CrVSe₃ (R3̄) was studied in r²SCAN+rVV10, where its density equals 5.71 g/cm³, its energy above competing phases equals 57 meV/atom, its cohesive energy equals 4.23 eV/atom and its states at Fermi level equals 0.08 per eV per atom.
Within DFT-r2SCAN, Zr₇TiTa₈C₁₆ (P1̄) is found to have a density of 10.20 g/cm³, a cohesive energy of 8.07 eV/atom and a states at Fermi level of 0.292 per eV per atom.